We ran DFT (PBEsol) on Al at the symmetric tilt GB in hcp Ru with boundary plane (11-24) and tilt axis [1-100] (boundary loaded with 1.55 solute atoms per nm²) (remark: the same calculation in r2SCAN missed its lab check) and found that its lowest segregation energy E_seg,min with respect to the most stable solute site in bulk Ru (negative if bound) is -0.59 eV.